Simulation summary

Calculations on La on Hf's site next to Y on Hf's site in monoclinic HfO2 (P21/c) (charge -1, spin 1/2, about C1 symmetry, nucleus: Y with 7 O at 2.15 to 2.46 Å, part of the defect, 2.17 Å from the atom with the most spin) with HSE06 (remark: this charge is never the stable one) yield a site spin magnetisation (Voronoi-cell integration) of -0.008 electrons, a Ns↑ − Ns↓ in the atom's PAW sphere of -0.002 electrons, a spin-up minus spin-down p occupation in the atom's PAW sphere of -0.004 electrons, an atomic d spin population ρd (PAW sphere) of -0.010 electrons and a f-orbital spin population in the atom's PAW sphere of 0.001 electrons. With TASK on r²SCAN+rVV10 geometries, we obtain for a shorted capacitor of wurtzite Al0.67Sc0.33N (0001) on W(110) and under Al(111) (8 cation planes thick, ordered alloy with zigzag chains of the rarer cation, bcc W and fcc Al strained to fit the film, abrupt single-domain model, polarized toward the top interface) (remark: not checked against measurements) a normal component of the electric field within the film (negative if directed against the polarisation) of 1.6 MV/cm. With r²SCAN on r²SCAN+rVV10 geometries, we obtain for a C atom (bonded to 3 H and C; C-C 1.51 Å; one of 6 alike) of intact adsorbed Ti(OiPr)4 on bare Cu(111) (coverage 0.67 per nm²) a Bader effective charge of carbon in the ground state of 0.00 e and an initial-state ΔBE(C 1s) range across like atoms (max − min) of 0.11 eV. With harmonic transition-state theory on rev-vdW-DF2, we obtain for the reaction Mo(CH2CHCH2)Cp(CO)2* → Mo(CH2CHCH2)(CO)2* + (Cp)* on Mo(110) precovered with 9.1 NH per nm² (lateral cell area: 1.75 nm²) (remark: this method missed its lab check on clean surfaces' barriers; the layer has a lower arrangement that the search missed; the layer rearranges into a higher form than its reference, and a lower one may exist; a lower path may have been missed; may be too fast, as any rise to the separated fragments isn't counted; DFT didn't follow the whole path) a base-10 logarithm of the forward reaction rate constant in s⁻¹ at 200 °C of -15.2, a base-10 logarithm of the forward reaction rate constant in s⁻¹ at 300 °C of -10.1, a base-10 logarithm of the forward reaction rate constant in s⁻¹ at 400 °C of -6.5 and a log10(reaction probability per collision from the gas) at 300 °C, site blocking by the layer ignored of -4.2. With PBEsol, we obtain for the band of the bend of CH bonded to two C (mixed with the C-C stretch of CH bonded to two C; the 2nd highest in wavenumber of 9 such; one mode per cell) at the reacting site after the step O-H* + SiPh(OMe)3 → O-SiPh(OMe)2* + MeOH on hydroxylated α-Al2O3(0001), with 15.3 bridging OH per nm² (1.4 nm² cell) (remark: such values missed their lab check in r2SCAN+rVV10; the product may have lower forms) a harm. freq. of 1413 cm⁻¹. Calculations on SiI2* on Mo3Si(110) (Si-terminated) with 4.4 Cl per nm² pre-adsorbed (lateral cell area: 1.35 nm²) with optB88-vdW//rev-vdW-DF2 (remark: the same calculation in rev-vdW-DF2 missed its lab check on clean surfaces; an adsorbed state may be short-lived) yield an adsorption energy penalty vs. the clean surface (positive = weaker binding) of 0.03 eV. With HSE06, we obtain for a Si dangling bond (backed by three O) with As in place of the Si near the interface of SiO2 on Si(110) (distance from interface 2 into the amorphous SiO2: 4.3 Å) (remark: one site in one model; not checked against measurements) a passivation reaction energy (negative if exothermic) exchanging atoms with grey As and Si (Fermi level at mid-gap of Si) of 1.99 eV. With HSE06, we obtain for a nitrogen dangling bond with two Si neighbours and one Ga neighbour plus an added H atom, near the interface of Si3N4 grown on the polar faces of Al0.25Ga0.75N (Al0.25Ga0.75N(0001) metal face/a-Si3N4 interface 1, 1.4 Å into the Si3N4) (remark: one site in one model; a metastable level; the glass itself may hold the carrier; a lower structure may be missing; the defect moves or rebonds away from this site; the carrier is trapped on other atoms nearby; this method missed its lab check) an E(+1/0) − EV, with EV of Al0.25Ga0.75N of 0.88 eV. Calculations on an Ni atom dissolved interstitially in amorphous ZrO2 (averaged over the lowest-energy site in each cell) with r2SCAN (remark: not checked against measurements; a learned potential made the glass) yield a (3+/2+) level relative to the valence band maximum of 0.52 eV, a (2+/+) level relative to the valence band maximum of 2.61 eV and a (+/0) level relative to the valence band maximum of 3.14 eV. Calculations on gas-phase negative ion formation via e⁻ + HfCl4(PH3) → HfCl3(PH3)⁻ + Cl with CCSD(T)//ωB97X-D3(BJ) (remark: not checked against measurements; a ground state's spin is unsure) yield a thermodynamic threshold (T = 0 K) of 4.06 eV. With TASK, we obtain for missing O atom with N added, near the boundary of amorphous SiO2 on amorphous InGaZnO4 (distance from interface 1 into the amorphous InGaZnO4: 1.3 Å) (remark: one site in one model; a metastable level in HSE06; the passivant doesn't stay bonded at the defect; includes a wider rearrangement of the stack; an unsure charge correction; the same calculation in HSE06 missed its lab check) a +4/+3 trap level above the valence band edge of amorphous InGaZnO4 of 1.46 eV. Calculations on a surface O atom (bonded to Si, and to Al of the adsorbate; 1.3 Å below the adsorbate-free surface's top heavy atom) beside reacted AlMe3 (split into C2H6Al (on O) and C2H6 (with CH3 from the slab, with no bond to the surface)) on (101) surface of α-cristobalite SiO2 with OCH3 at a coverage of 4.9 nm⁻² (surface concentration Γ = 0.61 nm⁻²) with r²SCAN ΔSCF on r²SCAN+rVV10 geometries (remark: its lab check passed, but had no case like this; other products may be lower) yield a binding energy Eb of the oxygen 1s level with respect to the vacuum level of the surface without adsorbates (calibrated to one measured line) of 535.47 eV, an O 1s CLS relative to the substrate component of -1.38 eV, an initial-state part of BE(O 1s) − BE(substrate O 1s) of -1.26 eV and a final-state (screening) contribution to the O 1s binding energy shift from the substrate line of -0.12 eV. Calculations on gaseous WCl5(thf) (name: pentachloro(tetrahydrofuran)tungsten) with binary-encounter-Bethe (BEB) theory on Hartree-Fock orbitals with an ωB97M-V threshold (remark: not checked against measurements; its ionization threshold is unsure) yield a Maxwellian EII rate coefficient at kT_e = 2 eV of 4.9e-16 m³/s, a Maxwellian EII rate coefficient at kT_e = 3 eV of 4.5e-15 m³/s, a Maxwellian EII rate coefficient at kT_e = 5 eV of 3.3e-14 m³/s and a Maxwellian EII rate coefficient at kT_e = 10 eV of 1.9e-13 m³/s. With r2SCAN, we obtain for As on N's site next to interstitial Be in wurtzite GaN (P63mc) (charge +2, Cs symmetry, atom: the defect's Be, with 3 N and 6 Ga as neighbours) a highest single-atom vibrational wavenumber with all other atoms frozen of 683 cm⁻¹, a single-atom vibrational frequency along the axis of intermediate stiffness with all other atoms frozen of 664 cm⁻¹ and a ν̃_E (softest axis, all other atoms fixed) of 438 cm⁻¹. Calculations on a loss peak (mostly the C-C stretch of CH3 bonded to C) in the infrared difference spectrum (after less before, reacting groups only, field normal to the surface, 20 cm-1 line width) of the step N-Hf(NH2)(NEtMe)2* + NH3 → N-Hf(NH2)2(NEtMe)* + HNEtMe (earlier: Hf(NEtMe)4 binds at N-H and loses NEtMe as HNEtMe, then NH3 replaces the grafted group's NEtMe with NH2, releasing HNEtMe) on β-Si3N4(0001) with 6.0 NH2 and 6.0 NH per nm² (1.5 nm² cell) with r²SCAN+rVV10 (remark: not checked against measurements; the product may have lower forms) yield a lost infrared intensity, normalised to one cell and quoted for a single line of matching height of 4.0 km/mol. With LAK on r²SCAN geometries, we obtain for an In atom (bonded to 5 O; to 6 O without the defect; 2.41 Å from the defect) at an O vacancy (charge +2; the missing O was bonded to 4 In; nearest metals In at 2.2 Å, In at 2.2 Å, In at 2.4 Å, In at 2.4 Å and In at 3.0 Å) in amorphous InZnO_x (In/Zn = 5/1) (remark: such values missed their lab check, which had only other elements; a learned potential made the glass) a ¹¹⁵In quadrupolar coupling constant C_Q of 215 MHz. With transition-state theory with Eckart tunneling on PBE0-D3(BJ)//ωB97X-D3(BJ), we obtain for the gas-phase silylation VCl4 + Si2Cl6 → V(SiCl3)Cl3 + SiCl4 (remark: not checked against measurements) a log10(k∞/cm³ molecule⁻¹ s⁻¹) at 100 °C of -45.1, a log10(k∞/cm³ molecule⁻¹ s⁻¹) at 200 °C of -38.8, a log10(k∞/cm³ molecule⁻¹ s⁻¹) at 300 °C of -34.6 and a log10(k∞/cm³ molecule⁻¹ s⁻¹) at 400 °C of -31.7. Calculations on the ligand transfer F* + In(CH3)3 → CH3* + InF(CH3)2, which hands CH3 to a top Zr atom (originally bonded to 6 F) on β-ZrF4(100) (1.54 nm² cell) with r²SCAN+rVV10 yield a Bader charge of the reacting Zr atom at the transition state of 2.78 e, a Bader charge of the reacting F atom at the transition state of -0.72 e, a Bader charge of the reacting In atom at the transition state of 1.39 e and a Bader charge of the reacting C atom at the transition state of -0.52 e. Calculations on a Mo atom (bonded to 8 C, and to 4 W of the surface) of intact adsorbed Mo(C6H6)2 on pristine tungsten (110) substrate (surface concentration Γ = 0.88 nm⁻²) with r²SCAN ΔSCF on r²SCAN+rVV10 geometries (remark: its lab check passed, but had no case like this; partly dissociated, with a bond stretched by over 18%; its calibration, in a metal, may not carry over; less sure for a transition metal in a compound) yield a BE(Mo 3d5/2) relative to the Fermi edge with single-line experimental calibration of 227.79 eV. With r2SCAN, we obtain for a tin-on-boron substitution (Sn_B) in hafnium diboride (P6/mmm, #191) (Δμi ≤ 0 and vacancy E_f ≥ 0 as the only bounds on the rich limits, no limits from other compounds) (remark: not checked against measurements; may not be converged with the cell's size) a Sn impurity formation energy in the Hf-rich limit, referenced to bulk Sn of 6.52 eV and a Sn impurity formation energy in the B-rich limit, referenced to bulk Sn of 8.12 eV. With RPBE on r²SCAN geometries, we obtain for cobalt diffusing by the vacancy mechanism in zirconium disilicide (Cmcm, #63) (substitutional on the Zr site, bound to V_Zr, lattice parameters c < a < b) (remark: not checked against measurements) a binding energy of the solute–vacancy pair (positive values mean binding) of 0.66 eV. With r²SCAN+rVV10//rev-vdW-DF2, we obtain for CH3CH2I* → CH2CH2I* + H* on Ru(0001) precovered with 5.9 Cl/nm² (lateral cell area: 1.02 nm²) (remark: the same calculation in rev-vdW-DF2 missed its lab check on clean surfaces' barriers; the barrier may be too high, as the path starts above the reactants' lowest state; the clean surface's value is doubtful) a transition-state destabilisation relative to the clean surface, both energies referenced to the gas (positive = less stable) of 1.30 eV. With PBEsol, we obtain for interstitial tungsten next to a nickel-site vacancy (W_i–V_Ni) in Ni2Al3 (P-3m1, #164) (in a hole beside the vacant site) (remark: not checked against measurements) an E_f − E_f(W_Ni) of -0.57 eV, a formation energy relative to the most stable W site in the extreme Ni-rich limit, where a native defect has zero formation energy of 1.25 eV, a formation energy relative to the most stable W site in the extreme Al-rich limit, where a native defect has zero formation energy of 0.33 eV and a formation energy above that of the most favorable W site, for chemical potentials at the middle of their allowed range of 0.79 eV. With ωB97M-V/SMD//B3LYP-D4, we obtain for the second transition state in the aqueous cleavage of the Si-Si bond of SiF3-SiH2CH3 (a cluster model of carbon-doped silicon) by OH⁻ (3 further explicit waters, etchant at 1 mol/L, associative path; at this point: Si-Si breaks) a WBI of the Si–Si bond to the leaving group of 0.13, a q_IAO(central Si) of 2.06 e and an intrinsic atomic orbital (IAO) charge of the departing silicon of -0.02 e. Calculations on one copper atom incorporated on the aluminum sublattice in the outermost plane of the aluminum-terminated (100) face of NiAl with rev-vdW-DF2 (remark: this method missed its lab check on pure metals) yield a ΔE_seg (this site minus the equivalent site at 5.7 Å depth) of -0.83 eV. With LAK on r²SCAN geometries, we obtain for an O atom (neighbours Ga at 2.01 Å (which has 5 O), In at 2.15 Å (7 O), In at 2.16 Å (5 O), In at 2.49 Å (4 O); 4.29 Å from the defect) at an O vacancy holding one H (charge 0; as H on metal; the missing O was bonded to 1 In, 1 Ga and 1 Zn; nearest metals Ga at 1.7 Å, Zn at 2.2 Å, In at 2.3 Å, Ga at 2.8 Å and Ga at 3.3 Å) in amorphous InGaZnO4 of low density (5.53 g/cm³) (remark: not checked against measurements; a learned potential made the glass; it may ionize in a larger cell; this form is never the stable one in HSE06) an isotropic component of the ¹⁷O hyperfine tensor of -81.0 MHz, a principal value of A(¹⁷O) with the smallest magnitude of -73.0 MHz, a ¹⁷O hyperfine tensor eigenvalue of second-largest magnitude of -74.0 MHz and a ¹⁷O hyperfine coupling Azz (largest-magnitude principal value) of -95.0 MHz. Calculations on an O atom (bonded to 2 Ga and 1 Zn; 2.94 Å from the defect) at interstitial H (charge -1; as a hydroxyl; nearest metals Ga at 2.4 Å, Zn at 2.5 Å, Ga at 2.7 Å, Zn at 2.8 Å and Ga at 2.9 Å) in amorphous GaZnO_x (Ga/Zn = 2/1) with r2SCAN (remark: such values missed their lab check; a learned potential made the glass; metals trap two of the electrons; includes a lasting rearrangement of the glass) yield a C_Q(¹⁷O) of 4.83 MHz and an electric-field-gradient (EFG) asymmetry η of 0.75. With HISS + transition-state theory with a kT/h prefactor, we obtain for a regular O atom near the interface of nitrided SiO2 on the polar faces of 4H-SiC (1.0 Å into the amorphous SiO2 from interface 1, the Si face, (0001), of 4H-SiC against nitrided SiO2, total charge +1, reaction: H in a bond of the channel → H on the interface's O) (remark: one path at one site in one model; not checked against measurements) a log10 of the forward rate constant (s⁻¹) from the ZPE-corrected barrier at 125 °C of 4.0, a log10 of the forward rate constant (s⁻¹) from the ZPE-corrected barrier at 400 °C of 7.9, a log10 of the reverse-reaction rate per second with zero-point vibrational energy correction, 125 °C of -6.2 and a log10 of the reverse-reaction rate per second with zero-point vibrational energy correction, 400 °C of 1.8. Calculations on B3-type AlN with cation-site occupancies of 25% Zn and 25% Sn (stress-free, Al24Zn12Sn12N48 SQS supercell, one configuration) with PBEsol (remark: the same calculation in HSE06 missed its lab check) yield a calculated E_gap (counting any defect levels) of 0.58 eV. With LAK on r²SCAN geometries, we obtain for a Zn atom (bonded to 4 O; 3.99 Å from the defect) at an O vacancy holding two H (charge +2; as one H on metal and a hydroxyl; the missing O was bonded to 1 Ga and 3 Zn; nearest metals Ga at 1.7 Å, Zn at 2.3 Å, Zn at 2.8 Å, Zn at 3.0 Å and Zn at 3.4 Å) in amorphous GaZnO_x (Ga/Zn = 1/2) (remark: such values missed their lab check; a learned potential made the glass) a C_Q(⁶⁷Zn) of -7.0 MHz. With r²SCAN+rVV10, we obtain for the reaction AsH3(g) + Cl* → AsH2* + HCl(g) (exchange with a surface group; the two bonds swap partners) at a surface Ge atom on Cl/Ge(001)-(2×1) (lateral cell area of 2.56 nm²) (remark: not checked against measurements) a ΔE_ads before reaction (negative if bound) of -0.14 eV, a ΔE_rxn from the separated reactants to the separated products of -0.07 eV, an energy change from separated reactants to products still adsorbed on the surface of -0.17 eV and an E_des of the gaseous product of 0.10 eV. Calculations on gaseous Al(OMe)2 (name: dimethoxoaluminium) with binary-encounter-Bethe (BEB) theory on G0W0 levels//ωB97X-D3(BJ) (remark: this method missed its lab check) yield a maximum of the total ionization cross section σ_ion(E) for electron collisions of 12.7 Å².